Computed values

Experimentally, GaAs (F-43m) has an electron affinity of 4 eV (single crystal, (100) face, photoemission yield spectroscopy). Within HSEsol, the (100) surface of GaAs (P42/mnm) (6.9 Å film) is found to have a conduction band minimum below the vacuum level of 4.09 eV.